Relaxed structures from a DFT study of the reaction SiH3CH3(g) → SiH3* + CH3* (dissociative adsorption; the two halves go to neighbouring atoms of two dimers in one row) at whichever two nearby dimer atoms give the lowest path (bare Ge and bare Ge) on clean Ge(001)-2×1

They can include metastable forms and reference structures, such as a clean host or a free molecule. Learned potentials proposed many of the starting structures, and made any amorphous part.

A slab (CGe112H38Si), relaxed in r2SCAN+rVV10 with the first 64 atoms held:
152
Lattice="16.001 0 0 0 16.001 0 0 0 27.5" pbc="T T F"
H 2 0.829 6
H 6 0.829 6
H 10.001 0.829 6
H 14.001 0.829 6
H 2 3.171 6
H 6 3.171 6
H 10.001 3.171 6
H 14.001 3.171 6
H 2 4.829 6
H 6 4.829 6
H 10.001 4.829 6
H 14.001 4.829 6
H 2 7.171 6
H 6 7.171 6
H 10.001 7.171 6
H 14.001 7.171 6
H 2 8.83 6
H 6 8.83 6
H 10.001 8.83 6
H 14.001 8.83 6
H 2 11.172 6
H 6 11.172 6
H 10.001 11.172 6
H 14.001 11.172 6
H 2 12.83 6
H 6 12.83 6
H 10.001 12.83 6
H 14.001 12.83 6
H 2 15.172 6
H 6 15.172 6
H 10.001 15.172 6
H 14.001 15.172 6
Ge 2 2 7
Ge 6 2 7
Ge 10.001 2 7
Ge 14.001 2 7
Ge 2 6 7
Ge 6 6 7
Ge 10.001 6 7
Ge 14.001 6 7
Ge 2 10.001 7
Ge 6 10.001 7
Ge 10.001 10.001 7
Ge 14.001 10.001 7
Ge 2 14.001 7
Ge 6 14.001 7
Ge 10.001 14.001 7
Ge 14.001 14.001 7
Ge 0 2 8.414
Ge 4 2 8.414
Ge 8.001 2 8.414
Ge 12.001 2 8.414
Ge 0 6 8.414
Ge 4 6 8.414
Ge 8.001 6 8.414
Ge 12.001 6 8.414
Ge 0 10.001 8.414
Ge 4 10.001 8.414
Ge 8.001 10.001 8.414
Ge 12.001 10.001 8.414
Ge 0 14.001 8.414
Ge 4 14.001 8.414
Ge 8.001 14.001 8.414
Ge 12.001 14.001 8.414
Ge 4.06 -0.001 9.827
Ge 7.986 -0.001 9.828
Ge 12.062 0 9.825
Ge 15.986 0.004 9.819
Ge 4.013 4 9.825
Ge 7.937 4 9.824
Ge 12.014 4 9.825
Ge 15.939 4.001 9.823
Ge 4.06 8.001 9.827
Ge 7.986 8.001 9.827
Ge 12.064 8 9.824
Ge 15.986 7.997 9.818
Ge 4.014 12 9.824
Ge 7.939 12.001 9.824
Ge 12.016 12 9.824
Ge 15.941 12.001 9.82
Ge 2.023 0.004 11.142
Ge 1.968 4.001 11.146
Ge 9.968 3.997 11.145
Ge 2.023 7.996 11.141
Ge 10.033 7.999 11.147
Ge 1.969 12 11.14
Ge 9.971 11.998 11.144
Ge 10.032 15.997 11.149
Ge 14.035 0.003 11.324
Ge 5.97 4.001 11.331
Ge 13.972 4.002 11.329
Ge 6.03 8.004 11.335
Ge 14.035 7.998 11.324
Ge 5.973 12.001 11.33
Ge 13.976 12.001 11.326
Ge 6.029 15.997 11.335
Ge 1.998 2.002 12.535
Ge 10.001 1.997 12.537
Ge 2 5.999 12.535
Ge 10.003 5.997 12.534
Ge 2.001 9.993 12.518
Ge 10.008 10.001 12.538
Ge 2.002 14.007 12.517
Ge 10.006 13.994 12.54
Ge 6 2 12.791
Ge 14.004 2.002 12.787
Ge 6 6.002 12.794
Ge 14.007 6.001 12.79
Ge 5.999 10.007 12.797
Ge 14.022 9.997 12.78
Ge 6 13.996 12.801
Ge 14.021 14.005 12.781
Ge 3.913 1.878 14.127
Ge 11.917 1.876 14.127
Ge 0.086 2.135 14.131
Ge 8.086 2.13 14.132
Ge 0.091 5.875 14.132
Ge 8.089 5.87 14.129
Ge 3.914 6.138 14.133
Ge 11.919 6.131 14.126
Ge 3.884 9.878 14.09
Ge 11.938 9.865 14.115
Ge 0.101 10.141 14.126
Ge 8.095 10.128 14.134
Ge 0.102 13.862 14.123
Ge 8.096 13.869 14.14
Ge 3.882 14.129 14.093
Ge 11.938 14.142 14.118
Ge 0.985 0 14.899
Ge 8.993 0.003 14.916
Ge 3.013 4.007 14.92
Ge 11.017 4.004 14.916
Ge 0.996 8.007 14.905
Ge 8.993 7.997 14.915
Ge 11.078 12.003 14.899
Ge 3.038 12.002 15.026
Ge 11.385 0.003 15.737
Ge 0.622 4.004 15.743
Ge 8.627 4.001 15.744
Ge 3.381 8.023 15.728
Ge 11.387 8.004 15.736
H 5.937 11.978 15.659
Ge 8.7 11.994 15.729
Ge 3.367 15.997 15.715
Ge 0.581 12.003 15.781
H 3.805 11.98 16.778
Si 5.347 11.993 17.012
H 5.39 14.41 17.456
H 5.596 10.71 17.71
C 5.728 13.52 17.99
H 6.807 13.59 18.14
H 5.24 13.496 18.965

A slab (CGe112H38Si), relaxed in r2SCAN+rVV10 with the first 64 atoms held:
152
Lattice="16.001 0 0 0 16.001 0 0 0 27.5" pbc="T T F"
H 2 0.829 6
H 6 0.829 6
H 10.001 0.829 6
H 14.001 0.829 6
H 2 3.171 6
H 6 3.171 6
H 10.001 3.171 6
H 14.001 3.171 6
H 2 4.829 6
H 6 4.829 6
H 10.001 4.829 6
H 14.001 4.829 6
H 2 7.171 6
H 6 7.171 6
H 10.001 7.171 6
H 14.001 7.171 6
H 2 8.83 6
H 6 8.83 6
H 10.001 8.83 6
H 14.001 8.83 6
H 2 11.172 6
H 6 11.172 6
H 10.001 11.172 6
H 14.001 11.172 6
H 2 12.83 6
H 6 12.83 6
H 10.001 12.83 6
H 14.001 12.83 6
H 2 15.172 6
H 6 15.172 6
H 10.001 15.172 6
H 14.001 15.172 6
Ge 2 2 7
Ge 6 2 7
Ge 10.001 2 7
Ge 14.001 2 7
Ge 2 6 7
Ge 6 6 7
Ge 10.001 6 7
Ge 14.001 6 7
Ge 2 10.001 7
Ge 6 10.001 7
Ge 10.001 10.001 7
Ge 14.001 10.001 7
Ge 2 14.001 7
Ge 6 14.001 7
Ge 10.001 14.001 7
Ge 14.001 14.001 7
Ge 0 2 8.414
Ge 4 2 8.414
Ge 8.001 2 8.414
Ge 12.001 2 8.414
Ge 0 6 8.414
Ge 4 6 8.414
Ge 8.001 6 8.414
Ge 12.001 6 8.414
Ge 0 10.001 8.414
Ge 4 10.001 8.414
Ge 8.001 10.001 8.414
Ge 12.001 10.001 8.414
Ge 0 14.001 8.414
Ge 4 14.001 8.414
Ge 8.001 14.001 8.414
Ge 12.001 14.001 8.414
Ge 4.06 0 9.825
Ge 7.988 0 9.824
Ge 12.065 0 9.823
Ge 15.987 0.003 9.822
Ge 4.012 4 9.824
Ge 7.937 4 9.824
Ge 12.014 4 9.825
Ge 15.938 4 9.823
Ge 4.06 8.001 9.826
Ge 7.987 8.001 9.825
Ge 12.064 8.001 9.825
Ge 15.986 7.999 9.822
Ge 4.012 12 9.824
Ge 7.938 12.001 9.824
Ge 12.015 12 9.825
Ge 15.941 12.001 9.823
Ge 2.026 0.001 11.144
Ge 10.034 0.001 11.143
Ge 1.967 3.997 11.144
Ge 9.968 3.999 11.145
Ge 2.025 8.001 11.146
Ge 10.032 7.999 11.146
Ge 1.97 11.998 11.147
Ge 9.969 11.998 11.144
Ge 6.03 0 11.328
Ge 14.034 0.001 11.328
Ge 5.97 4 11.329
Ge 13.971 4 11.329
Ge 6.029 8.002 11.331
Ge 14.033 8.002 11.329
Ge 5.97 12 11.329
Ge 13.974 12.002 11.327
Ge 2 2 12.537
Ge 10.002 1.999 12.536
Ge 1.996 5.997 12.529
Ge 10.001 5.999 12.533
Ge 2.006 9.995 12.533
Ge 10.002 9.999 12.537
Ge 2.007 14.005 12.524
Ge 10.007 14 12.529
Ge 6 2 12.79
Ge 14.005 2.001 12.79
Ge 6.001 6.001 12.79
Ge 14.002 6 12.79
Ge 5.998 10.002 12.794
Ge 14.014 10.003 12.789
Ge 6.001 14.001 12.789
Ge 14.016 14.002 12.788
Ge 3.916 1.866 14.132
Ge 11.917 1.877 14.128
Ge 0.089 2.127 14.134
Ge 8.086 2.134 14.129
Ge 0.088 5.868 14.128
Ge 8.088 5.875 14.128
Ge 3.911 6.121 14.119
Ge 11.915 6.133 14.127
Ge 3.898 9.868 14.111
Ge 11.923 9.874 14.124
Ge 0.098 10.145 14.132
Ge 8.086 10.134 14.132
Ge 0.101 13.863 14.127
Ge 8.093 13.882 14.12
Ge 3.9 14.135 14.098
Ge 11.925 14.14 14.121
Ge 8.991 0.008 14.912
Ge 3.014 3.995 14.917
Ge 11.014 4.005 14.914
Ge 0.982 8.003 14.9
Ge 8.988 8.006 14.916
Ge 11.036 12.008 14.906
Ge 0.994 15.996 14.906
Ge 3.069 12.006 15.017
Ge 11.382 0.004 15.738
Ge 0.623 4 15.743
Ge 8.624 4.004 15.741
Ge 3.365 7.99 15.72
Ge 11.379 8.006 15.738
Ge 8.648 12.015 15.724
Ge 3.381 15.986 15.731
Ge 0.613 12.007 15.772
H 3.983 12.172 16.692
H 5.678 9.68 17.044
H 6.572 11.047 17.737
C 5.714 10.385 17.876
Si 4.135 11.346 17.985
H 2.92 10.509 18.085
H 5.863 9.813 18.795
H 4.138 12.391 19.036

A slab (CGe112H38Si), relaxed in r2SCAN+rVV10 with the first 64 atoms held:
152
Lattice="16.001 0 0 0 16.001 0 0 0 27.5" pbc="T T F"
H 2 0.829 6
H 6 0.829 6
H 10.001 0.829 6
H 14.001 0.829 6
H 2 3.171 6
H 6 3.171 6
H 10.001 3.171 6
H 14.001 3.171 6
H 2 4.829 6
H 6 4.829 6
H 10.001 4.829 6
H 14.001 4.829 6
H 2 7.171 6
H 6 7.171 6
H 10.001 7.171 6
H 14.001 7.171 6
H 2 8.83 6
H 6 8.83 6
H 10.001 8.83 6
H 14.001 8.83 6
H 2 11.172 6
H 6 11.172 6
H 10.001 11.172 6
H 14.001 11.172 6
H 2 12.83 6
H 6 12.83 6
H 10.001 12.83 6
H 14.001 12.83 6
H 2 15.172 6
H 6 15.172 6
H 10.001 15.172 6
H 14.001 15.172 6
Ge 2 2 7
Ge 6 2 7
Ge 10.001 2 7
Ge 14.001 2 7
Ge 2 6 7
Ge 6 6 7
Ge 10.001 6 7
Ge 14.001 6 7
Ge 2 10.001 7
Ge 6 10.001 7
Ge 10.001 10.001 7
Ge 14.001 10.001 7
Ge 2 14.001 7
Ge 6 14.001 7
Ge 10.001 14.001 7
Ge 14.001 14.001 7
Ge 0 2 8.414
Ge 4 2 8.414
Ge 8.001 2 8.414
Ge 12.001 2 8.414
Ge 0 6 8.414
Ge 4 6 8.414
Ge 8.001 6 8.414
Ge 12.001 6 8.414
Ge 0 10.001 8.414
Ge 4 10.001 8.414
Ge 8.001 10.001 8.414
Ge 12.001 10.001 8.414
Ge 0 14.001 8.414
Ge 4 14.001 8.414
Ge 8.001 14.001 8.414
Ge 12.001 14.001 8.414
Ge 4.063 0 9.823
Ge 7.989 0.001 9.824
Ge 12.063 0 9.824
Ge 15.987 0 9.825
Ge 4.014 4 9.825
Ge 7.94 4 9.824
Ge 12.016 3.997 9.822
Ge 15.937 4.001 9.824
Ge 4.063 8 9.824
Ge 7.988 8.001 9.824
Ge 12.061 8 9.823
Ge 15.987 8.001 9.825
Ge 4.014 12 9.825
Ge 7.941 12.001 9.825
Ge 12.016 12.002 9.822
Ge 15.937 12.001 9.824
Ge 2.032 0.001 11.144
Ge 10.032 -0.001 11.147
Ge 1.968 4.001 11.144
Ge 9.975 3.995 11.142
Ge 2.032 8.001 11.144
Ge 10.031 8 11.146
Ge 1.967 12 11.144
Ge 9.976 11.999 11.143
Ge 6.031 0.001 11.328
Ge 14.029 0 11.331
Ge 5.971 4.002 11.329
Ge 13.97 4.001 11.33
Ge 6.031 8.001 11.328
Ge 14.028 8.001 11.328
Ge 5.972 12.001 11.329
Ge 13.969 12 11.33
Ge 1.998 2.001 12.534
Ge 9.999 1.998 12.538
Ge 1.997 6.001 12.534
Ge 9.994 5.991 12.521
Ge 1.997 10.001 12.535
Ge 9.992 10.005 12.529
Ge 1.999 14.001 12.532
Ge 10.002 13.998 12.531
Ge 5.999 2.002 12.789
Ge 13.997 2.001 12.791
Ge 6.001 6.002 12.791
Ge 13.992 6.002 12.79
Ge 6 10.001 12.79
Ge 13.99 10 12.79
Ge 5.999 14.002 12.789
Ge 13.996 14.001 12.792
Ge 3.912 1.874 14.127
Ge 11.911 1.874 14.134
Ge 0.084 2.127 14.127
Ge 8.083 2.135 14.132
Ge 0.082 5.871 14.127
Ge 8.104 5.868 14.098
Ge 3.913 6.131 14.127
Ge 11.9 6.134 14.121
Ge 3.913 9.875 14.127
Ge 11.901 9.865 14.128
Ge 0.08 10.127 14.127
Ge 8.099 10.138 14.106
Ge 0.085 13.87 14.127
Ge 8.088 13.878 14.122
Ge 3.912 14.132 14.127
Ge 11.909 14.13 14.131
Ge 8.987 0.007 14.916
Ge 3.012 4.003 14.914
Ge 11.005 4.004 14.911
Ge 0.981 7.999 14.916
Ge 3.012 12.003 14.913
Ge 11.006 11.998 14.909
Ge 0.985 15.999 14.914
Ge 8.929 8.001 15.011
Ge 3.376 0.002 15.739
Ge 11.376 0.001 15.742
Ge 0.622 4 15.738
Ge 8.616 4.015 15.732
Ge 3.375 8.003 15.738
Ge 0.621 11.999 15.738
Ge 8.617 12.003 15.723
Ge 11.389 7.995 15.753
H 7.983 8.001 16.668
H 9.196 6.631 18.243
Si 8.347 7.839 18.159
H 10.118 9.547 18.245
H 8.532 10.261 18.571
H 7.023 7.597 18.78
C 9.165 9.393 18.753
H 9.358 9.323 19.826

A slab (CGe112H40Si), relaxed in r2SCAN+rVV10 with the first 64 atoms held:
154
Lattice="16.001 0 0 0 16.001 0 0 0 27.5" pbc="T T F"
H 2 0.829 6
H 6 0.829 6
H 10.001 0.829 6
H 14.001 0.829 6
H 2 3.171 6
H 6 3.171 6
H 10.001 3.171 6
H 14.001 3.171 6
H 2 4.829 6
H 6 4.829 6
H 10.001 4.829 6
H 14.001 4.829 6
H 2 7.171 6
H 6 7.171 6
H 10.001 7.171 6
H 14.001 7.171 6
H 2 8.83 6
H 6 8.83 6
H 10.001 8.83 6
H 14.001 8.83 6
H 2 11.172 6
H 6 11.172 6
H 10.001 11.172 6
H 14.001 11.172 6
H 2 12.83 6
H 6 12.83 6
H 10.001 12.83 6
H 14.001 12.83 6
H 2 15.172 6
H 6 15.172 6
H 10.001 15.172 6
H 14.001 15.172 6
Ge 2 2 7
Ge 6 2 7
Ge 10.001 2 7
Ge 14.001 2 7
Ge 2 6 7
Ge 6 6 7
Ge 10.001 6 7
Ge 14.001 6 7
Ge 2 10.001 7
Ge 6 10.001 7
Ge 10.001 10.001 7
Ge 14.001 10.001 7
Ge 2 14.001 7
Ge 6 14.001 7
Ge 10.001 14.001 7
Ge 14.001 14.001 7
Ge 0 2 8.414
Ge 4 2 8.414
Ge 8.001 2 8.414
Ge 12.001 2 8.414
Ge 0 6 8.414
Ge 4 6 8.414
Ge 8.001 6 8.414
Ge 12.001 6 8.414
Ge 0 10.001 8.414
Ge 4 10.001 8.414
Ge 8.001 10.001 8.414
Ge 12.001 10.001 8.414
Ge 0 14.001 8.414
Ge 4 14.001 8.414
Ge 8.001 14.001 8.414
Ge 12.001 14.001 8.414
Ge 4.058 0.001 9.82
Ge 7.987 0.004 9.821
Ge 12.06 0.002 9.824
Ge 15.981 0 9.829
Ge 4.02 4 9.827
Ge 7.944 3.999 9.825
Ge 12.014 3.996 9.822
Ge 15.942 3.999 9.822
Ge 4.062 8 9.823
Ge 7.981 7.999 9.819
Ge 12.048 8.001 9.822
Ge 15.984 8.002 9.828
Ge 4.016 12 9.826
Ge 7.954 12.001 9.822
Ge 12.02 12.002 9.819
Ge 15.939 12.002 9.825
Ge 2.029 0 11.144
Ge 10.027 0.003 11.144
Ge 1.971 4.001 11.144
Ge 9.976 4.001 11.149
Ge 2.031 8.001 11.146
Ge 10.016 8.003 11.142
Ge 1.97 12.001 11.147
Ge 9.986 11.995 11.144
Ge 6.027 0.008 11.319
Ge 5.978 4.007 11.334
Ge 13.973 3.994 11.324
Ge 6.027 7.994 11.329
Ge 14.017 8.007 11.325
Ge 5.982 11.994 11.319
Ge 13.973 12.007 11.331
Ge 14.022 15.994 11.339
Ge 1.999 2 12.533
Ge 9.999 2 12.545
Ge 2.002 6 12.534
Ge 9.966 5.999 12.512
Ge 2.001 10.001 12.538
Ge 10.001 9.998 12.51
Ge 1.999 14.002 12.535
Ge 10.043 14.006 12.504
Ge 5.999 2.001 12.79
Ge 14 1.999 12.795
Ge 6.021 5.999 12.805
Ge 14.013 5.999 12.774
Ge 6.003 10 12.784
Ge 13.998 10.003 12.791
Ge 5.985 14.003 12.764
Ge 13.98 13.999 12.811
Ge 8.101 13.969 14.042
Ge 3.913 1.874 14.127
Ge 11.917 1.852 14.146
Ge 0.088 2.127 14.129
Ge 8.079 2.139 14.143
Ge 0.089 5.869 14.131
Ge 8.126 5.918 14.118
Ge 11.902 6.024 14.068
Ge 3.921 6.131 14.123
Ge 3.92 9.871 14.129
Ge 8.12 9.988 14.066
Ge 11.877 10 14.074
Ge 0.085 10.132 14.133
Ge 0.082 13.869 14.128
Ge 3.915 14.132 14.13
Ge 11.872 14.094 14.126
Ge 9.03 0.038 14.942
Ge 10.958 3.95 14.938
Ge 3.016 4.005 14.915
Ge 0.986 8.001 14.916
Ge 3.019 12 14.915
Ge 0.985 15.996 14.917
Ge 8.696 7.972 15.344
Ge 11.197 8.006 15.332
Ge 8.768 11.991 15.34
Ge 11.27 12.028 15.315
Ge 3.38 0.003 15.742
Ge 0.625 3.997 15.743
Ge 8.576 4.027 15.73
Ge 3.379 7.999 15.738
Ge 0.628 12.003 15.744
Ge 11.413 15.971 15.745
H 11.768 7.983 16.763
H 11.765 11.994 16.774
C 8.015 7.989 17.19
H 6.928 8.074 17.169
H 6.319 11.914 17.37
Si 7.778 12.18 17.491
H 8.291 7.059 17.686
H 8.434 8.831 17.739
H 7.976 13.559 18.006
H 8.361 11.218 18.461

A slab (CGe112H38Si), relaxed in r2SCAN+rVV10 with the first 64 atoms held:
152
Lattice="16.001 0 0 0 16.001 0 0 0 27.5" pbc="T T F"
H 2 0.829 6
H 6 0.829 6
H 10.001 0.829 6
H 14.001 0.829 6
H 2 3.171 6
H 6 3.171 6
H 10.001 3.171 6
H 14.001 3.171 6
H 2 4.829 6
H 6 4.829 6
H 10.001 4.829 6
H 14.001 4.829 6
H 2 7.171 6
H 6 7.171 6
H 10.001 7.171 6
H 14.001 7.171 6
H 2 8.83 6
H 6 8.83 6
H 10.001 8.83 6
H 14.001 8.83 6
H 2 11.172 6
H 6 11.172 6
H 10.001 11.172 6
H 14.001 11.172 6
H 2 12.83 6
H 6 12.83 6
H 10.001 12.83 6
H 14.001 12.83 6
H 2 15.172 6
H 6 15.172 6
H 10.001 15.172 6
H 14.001 15.172 6
Ge 2 2 7
Ge 6 2 7
Ge 10.001 2 7
Ge 14.001 2 7
Ge 2 6 7
Ge 6 6 7
Ge 10.001 6 7
Ge 14.001 6 7
Ge 2 10.001 7
Ge 6 10.001 7
Ge 10.001 10.001 7
Ge 14.001 10.001 7
Ge 2 14.001 7
Ge 6 14.001 7
Ge 10.001 14.001 7
Ge 14.001 14.001 7
Ge 0 2 8.414
Ge 4 2 8.414
Ge 8.001 2 8.414
Ge 12.001 2 8.414
Ge 0 6 8.414
Ge 4 6 8.414
Ge 8.001 6 8.414
Ge 12.001 6 8.414
Ge 0 10.001 8.414
Ge 4 10.001 8.414
Ge 8.001 10.001 8.414
Ge 12.001 10.001 8.414
Ge 0 14.001 8.414
Ge 4 14.001 8.414
Ge 8.001 14.001 8.414
Ge 12.001 14.001 8.414
Ge 4.056 0.003 9.817
Ge 7.983 0 9.82
Ge 12.065 0 9.82
Ge 15.987 0.002 9.822
Ge 4.017 4.001 9.829
Ge 7.942 4 9.828
Ge 12.01 3.996 9.826
Ge 15.934 4.001 9.825
Ge 4.066 7.999 9.823
Ge 7.992 8.004 9.833
Ge 12.06 8.002 9.826
Ge 15.989 8 9.826
Ge 4.014 11.999 9.823
Ge 7.943 12 9.821
Ge 12.02 12.001 9.82
Ge 15.938 12 9.823
Ge 2.029 0.002 11.143
Ge 10.03 0.01 11.135
Ge 1.965 4.002 11.143
Ge 2.036 7.998 11.143
Ge 1.968 11.998 11.144
Ge 9.98 11.977 11.138
Ge 9.972 4.01 11.155
Ge 10.04 7.989 11.161
Ge 6.02 0.015 11.315
Ge 14.031 0.01 11.324
Ge 5.975 4.016 11.336
Ge 13.965 4.007 11.331
Ge 6.027 7.989 11.331
Ge 14.03 7.991 11.325
Ge 5.975 11.99 11.323
Ge 13.971 11.994 11.33
Ge 1.996 2.001 12.533
Ge 10.004 1.995 12.541
Ge 1.998 6 12.538
Ge 9.97 5.993 12.548
Ge 1.997 9.999 12.535
Ge 9.972 10.004 12.544
Ge 1.996 14 12.528
Ge 10.005 13.992 12.491
Ge 5.992 2.007 12.785
Ge 13.995 2.005 12.791
Ge 6.03 6.003 12.818
Ge 13.973 6 12.801
Ge 5.992 9.993 12.787
Ge 13.994 9.988 12.786
Ge 5.96 14.009 12.753
Ge 14.011 14.007 12.774
Ge 8.063 13.997 14.041
Ge 3.908 1.881 14.125
Ge 11.911 1.89 14.139
Ge 0.081 2.134 14.127
Ge 8.072 2.169 14.131
Ge 0.074 5.869 14.123
Ge 8.126 5.957 14.139
Ge 3.921 6.136 14.125
Ge 11.885 6.151 14.14
Ge 11.909 9.794 14.125
Ge 3.911 9.866 14.13
Ge 8.086 9.922 14.099
Ge 0.08 10.123 14.123
Ge 0.087 13.874 14.123
Ge 3.902 14.133 14.129
Ge 11.914 14.161 14.088
Ge 0.982 0.006 14.911
Ge 9.004 0.067 14.93
Ge 3.011 4.013 14.913
Ge 10.987 4.02 14.905
Ge 0.978 7.994 14.916
Ge 3.012 11.997 14.912
Ge 11.193 11.981 14.881
Ge 8.724 11.984 15.282
Ge 8.791 7.962 15.409
Ge 3.374 0.008 15.738
Ge 11.397 0.001 15.743
Ge 0.619 4.004 15.739
Ge 8.609 4.041 15.714
Ge 3.369 7.997 15.743
Ge 0.618 11.998 15.734
Ge 11.348 7.985 15.791
H 6.796 8.026 17.018
C 7.876 7.971 17.159
Si 8.18 12.211 17.583
H 8.12 7.051 17.692
H 8.209 8.823 17.752
H 6.713 12.048 17.758
H 8.578 13.568 18.039
H 8.886 11.194 18.402

A slab (CGe112H38Si), relaxed in r2SCAN+rVV10 with the first 64 atoms held:
152
Lattice="16.001 0 0 0 16.001 0 0 0 27.5" pbc="T T F"
H 2 0.829 6
H 6 0.829 6
H 10.001 0.829 6
H 14.001 0.829 6
H 2 3.171 6
H 6 3.171 6
H 10.001 3.171 6
H 14.001 3.171 6
H 2 4.829 6
H 6 4.829 6
H 10.001 4.829 6
H 14.001 4.829 6
H 2 7.171 6
H 6 7.171 6
H 10.001 7.171 6
H 14.001 7.171 6
H 2 8.83 6
H 6 8.83 6
H 10.001 8.83 6
H 14.001 8.83 6
H 2 11.172 6
H 6 11.172 6
H 10.001 11.172 6
H 14.001 11.172 6
H 2 12.83 6
H 6 12.83 6
H 10.001 12.83 6
H 14.001 12.83 6
H 2 15.172 6
H 6 15.172 6
H 10.001 15.172 6
H 14.001 15.172 6
Ge 2 2 7
Ge 6 2 7
Ge 10.001 2 7
Ge 14.001 2 7
Ge 2 6 7
Ge 6 6 7
Ge 10.001 6 7
Ge 14.001 6 7
Ge 2 10.001 7
Ge 6 10.001 7
Ge 10.001 10.001 7
Ge 14.001 10.001 7
Ge 2 14.001 7
Ge 6 14.001 7
Ge 10.001 14.001 7
Ge 14.001 14.001 7
Ge 0 2 8.414
Ge 4 2 8.414
Ge 8.001 2 8.414
Ge 12.001 2 8.414
Ge 0 6 8.414
Ge 4 6 8.414
Ge 8.001 6 8.414
Ge 12.001 6 8.414
Ge 0 10.001 8.414
Ge 4 10.001 8.414
Ge 8.001 10.001 8.414
Ge 12.001 10.001 8.414
Ge 0 14.001 8.414
Ge 4 14.001 8.414
Ge 8.001 14.001 8.414
Ge 12.001 14.001 8.414
Ge 4.057 0.002 9.819
Ge 7.986 0.003 9.82
Ge 12.06 0.001 9.824
Ge 15.983 0 9.827
Ge 4.019 4 9.826
Ge 7.943 4 9.824
Ge 12.013 3.997 9.822
Ge 15.942 3.999 9.82
Ge 4.063 7.999 9.823
Ge 7.984 8 9.824
Ge 12.049 8.001 9.826
Ge 15.984 8.001 9.826
Ge 4.016 12 9.824
Ge 7.955 11.999 9.827
Ge 12.019 12 9.823
Ge 15.939 12.002 9.823
Ge 2.03 0 11.144
Ge 10.026 0 11.143
Ge 1.971 4 11.142
Ge 9.975 4.001 11.147
Ge 2.031 8.001 11.143
Ge 1.97 12.001 11.144
Ge 10.022 7.999 11.155
Ge 9.989 11.986 11.157
Ge 6.024 0.011 11.316
Ge 5.975 4.007 11.332
Ge 13.974 3.994 11.32
Ge 6.026 7.993 11.33
Ge 14.02 8.005 11.324
Ge 5.979 11.997 11.32
Ge 13.974 12.009 11.331
Ge 14.024 15.998 11.335
Ge 2 2 12.533
Ge 10 1.998 12.537
Ge 2.002 6 12.532
Ge 9.959 5.997 12.524
Ge 1.999 10.001 12.535
Ge 9.978 9.99 12.542
Ge 2 14.001 12.534
Ge 10.035 13.999 12.511
Ge 5.999 2.002 12.789
Ge 14.001 2.002 12.79
Ge 6.018 5.997 12.804
Ge 14.015 5.998 12.771
Ge 5.993 10.002 12.783
Ge 14.003 10.003 12.787
Ge 5.981 14.007 12.762
Ge 13.986 14.004 12.806
Ge 8.089 13.973 14.049
Ge 3.913 1.875 14.127
Ge 11.915 1.868 14.133
Ge 0.087 2.128 14.128
Ge 8.081 2.146 14.136
Ge 0.089 5.868 14.127
Ge 8.114 5.915 14.123
Ge 11.915 6.047 14.077
Ge 3.919 6.131 14.122
Ge 3.914 9.873 14.127
Ge 8.088 9.986 14.091
Ge 11.9 10 14.091
Ge 0.086 10.133 14.128
Ge 0.084 13.872 14.126
Ge 3.914 14.134 14.13
Ge 11.885 14.108 14.123
Ge 9.031 0.043 14.93
Ge 3.015 4.005 14.913
Ge 10.968 3.97 14.923
Ge 0.983 8.001 14.913
Ge 3.018 12.003 14.916
Ge 0.987 15.999 14.914
Ge 8.683 7.967 15.349
Ge 8.767 11.995 15.34
Ge 11.284 12.036 15.32
Ge 11.213 8.013 15.376
Ge 3.379 0.005 15.743
Ge 0.623 3.998 15.742
Ge 8.587 4.026 15.731
Ge 3.375 8 15.736
Ge 0.625 12.004 15.742
Ge 11.415 15.99 15.732
C 7.987 7.971 17.189
H 6.9 8.052 17.163
H 6.314 12.001 17.379
Si 7.782 12.209 17.492
H 8.266 7.04 17.682
H 8.4 8.813 17.743
H 8.034 13.579 18.01
H 8.332 11.221 18.456
